## PdMn<sub>6</sub>Ta(211) slab (Amm2)
DFT (r2SCAN) results
γ<sub>surf</sub>: 1.83 J/m²

## AlSi<sub>5</sub>B<sub>23</sub>(1-10) slab (P1)
r²SCAN+rVV10 results
γ<sub>surf</sub>: 2.11 J/m²

## Co<sub>3</sub>Mn(11-20) slab (P6<sub>3</sub>/mmc)
DFT (r2SCAN) results
remark: perhaps lowered by a distortion
γ<sub>surf</sub>: 1.27 J/m²

## Ir<sub>2</sub>CrTi(110) slab (I4/mmm)
DFT (r2SCAN) results
γ<sub>surf</sub>: 2.72 J/m²

## GaCl<sub>3</sub>(01-15) slab (R-3c)
DFT (r2SCAN) results
γ<sub>surf</sub>: 0.01 J/m²

## Li3In3Sn5 (P-43m), (211) surface
DFT (r2SCAN) results
γ<sub>surf</sub>: 0.61 J/m²

## FeMnB(11-22) slab (P6<sub>3</sub>mc), no spin
DFT (PBEsol) results
γ<sub>surf</sub>: 3.53 J/m²

## AgSbTeO<sub>6</sub>(010) slab (Imma)
DFT (r2SCAN) results
remark: may be polar
γ<sub>surf</sub>: 1.13 J/m²

## ordered K<sub>0.5</sub>Li<sub>0.5</sub>MgSb(0001) slab (P-3m1)
DFT (r2SCAN) results
γ<sub>surf</sub>: 0.14 J/m²

## BiMoNb<sub>5</sub>Sb(112) slab (Pmm2)
DFT (r2SCAN) results
γ<sub>surf</sub>: 2.02 J/m²

## VCr<sub>4</sub>CuS<sub>8</sub>(001) slab (Pmma)
DFT (r2SCAN) results
γ<sub>surf</sub>: 0.85 J/m²

## ordered K<sub>0.5</sub>Na<sub>0.5</sub>TiTe<sub>2</sub>(10-1) slab (P2/c)
DFT (r2SCAN) results
γ<sub>surf</sub>: 0.20 J/m²

## Bi2RuO6 (C2/c), (110) surface
DFT (r2SCAN) results
remark: perhaps lowered by a distortion
γ<sub>surf</sub>: 0.69 J/m²

## Cd3Cr9TeS15 (Pm), (010) surface
DFT (r2SCAN) results
remark: may be polar
γ<sub>surf</sub>: 0.87 J/m²

## D019 Mn<sub>3</sub>Ge(20-21) slab
DFT (r2SCAN) results
γ<sub>surf</sub>: 1.32 J/m²

## La2Fe3RhGe4 (P-4m2), (102) surface
DFT (r2SCAN) results
γ<sub>surf</sub>: 1.23 J/m²

## RhFe<sub>3</sub>Y<sub>2</sub>Ge<sub>4</sub>(102) slab (P-4m2)
DFT (r2SCAN) results
γ<sub>surf</sub>: 1.36 J/m²

## Cr<sub>8</sub>Zn<sub>2</sub>CuGdS<sub>16</sub>(10-11) slab (R3m)
DFT (r2SCAN) results
remark: perhaps lowered by a distortion
γ<sub>surf</sub>: 0.79 J/m²

## inverse perovskite Ba<sub>3</sub>SiO(100) slab
DFT (r2SCAN) results
γ<sub>surf</sub>: 0.47 J/m²

## Hg<sub>2</sub>XeF<sub>6</sub>(130) slab (Cmce)
DFT (r2SCAN) results
remark: perhaps lowered by a distortion
γ<sub>surf</sub>: 0.19 J/m²

## Nb<sub>2</sub>O<sub>3</sub>(10-11) slab (R-3c)
DFT (r2SCAN) results
γ<sub>surf</sub>: 0.78 J/m²

## Ni4N (Pm-3m), (211) surface
DFT (r2SCAN) results
γ<sub>surf</sub>: 1.95 J/m²

## LiBO2 (Cc), (201) surface
DFT (r2SCAN) results
γ<sub>surf</sub>: 1.02 J/m²

## Mn3Ga (Pm-3m), (100) surface
DFT (r2SCAN) results
γ<sub>surf</sub>: 1.61 J/m²